Sr2PdAuGa4 (Amm2) by r2SCAN meta-GGA → states at the Fermi level 0.39 per eV per atom
Rb2PrSmSe4 (P2/m) by r2SCAN+rVV10 shifted to the HSE06 gap (remark: 4f levels left out) → calculated onset above band gap 0.54 eV, onset of direct absorption at 10 per μm 3.31 eV, direct absorption at 589 nm 0.00 per μm, efficiency of an ideal solar cell 0.5 μm thick by direct absorption 2.6 %
Ta3Cr2Ru (P4/mmm) by r2SCAN meta-GGA → mean interband ε2 from 800 to 2500 nm 27
Ca2La4Bi3N2 (I4/mmm) by r2SCAN+rVV10 → energy of formation -1.28 eV/atom
CaSc4Se5 (C2/m) by r2SCAN meta-GGA → energy of formation -1.89 eV/atom
Au5In (Cmmm) by r2SCAN meta-GGA → reflectance (450 nm) 56 %, reflectance (550 nm) 67 %, reflectance (633 nm) 76 %, reflectance (650 nm) 77 %
CsAlGeSe3 (Cmcm) by r2SCAN+rVV10 → mean electron mass 0.21 m_e
Rb3Tl2US6 (C2/m) by r2SCAN+rVV10 → field gradient Vzz (Tl) -3.24 ×10²¹ V/m², field gradient's asymmetry (Tl) 0.68